cubic Cs3Sb (space group Fm-3m, no. 225) by an optimally tuned hybrid (PBE-based, with a spin-orbit correction) => calculated Eg^dir − Eg (optimally tuned hybrid) 0.28 eV
tetragonal scheelite BiVO4 by an optimally tuned hybrid (PBE-based, with a spin-orbit correction) => calculated Eg^dir − Eg (optimally tuned hybrid) 0.08 eV
spinel Y2MgTe4 by an optimally tuned hybrid (PBE-based, with a spin-orbit correction) => calculated Eg^dir − Eg (optimally tuned hybrid) 0.00 eV
zinc-blende MgTe by an optimally tuned hybrid (PBE-based, with a spin-orbit correction) => calculated Eg^dir − Eg (optimally tuned hybrid) 0.00 eV
LuYMgSnO6 (space group Pc) by an optimally tuned hybrid (PBE-based, with a spin-orbit correction) => calculated Eg^dir − Eg (optimally tuned hybrid) 0.00 eV
zinc-blende GaAs by an optimally tuned hybrid (PBE-based, with a spin-orbit correction) => calculated Eg^dir − Eg (optimally tuned hybrid) 0.00 eV
AgHg3Si2OF13 (space group R3m, no. 160) by an optimally tuned hybrid (PBE-based, with a spin-orbit correction) => calculated Eg^dir − Eg (optimally tuned hybrid) 0.05 eV
GaPO4 (space group C2221) by an optimally tuned hybrid (PBE-based, with a spin-orbit correction) => calculated Eg^dir − Eg (optimally tuned hybrid) 0.00 eV
LiInI4 (space group P2_1/c, no. 14) by an optimally tuned hybrid (PBE-based, with a spin-orbit correction) => calculated Eg^dir − Eg (optimally tuned hybrid) 0.00 eV
PbHg2F6 (space group Cmce, no. 64) by an optimally tuned hybrid (PBE-based, with a spin-orbit correction) => calculated Eg^dir − Eg (optimally tuned hybrid) 0.00 eV
AgZn2GaS4 (space group Pmn2_1, no. 31) by an optimally tuned hybrid (PBE-based, with a spin-orbit correction) => calculated Eg^dir − Eg (optimally tuned hybrid) 0.00 eV
Sb2Si3S6 (space group P-1, no. 2) by an optimally tuned hybrid (PBE-based, with a spin-orbit correction) => calculated Eg^dir − Eg (optimally tuned hybrid) 0.15 eV